- C₅H₅N₃O (space group P1̄), at a pressure of 4 GPa: HSE06+D3(BJ) (remark: without LO-TO splitting) highest-frequency Γ mode without LO–TO splitting 3622 cm-1
- SnGe3STeSe2 (space group Pm), Pm order with 46% unlike pairs: DFT-PBEsol (remark: doubtful: the gap is so narrow that the bands may be crossed or inverted) calculated Eg 0.06 eV
- Li₃GaN₂ (space group Ia3̄), -2% biaxial strain parallel to (110): DFT-r2SCAN effective mass of electrons 0.37 m_e
- MgCoZn₂O₆ (space group R3), at a pressure of 5 GPa: WC (remark: doubtful: the average over energy may be far from the value at the Fermi level itself, and can even change the other way) density of states within about 0.2 eV of the Fermi energy 0.459 states/eV per atom, spin polarization near the Fermi level -60.38 %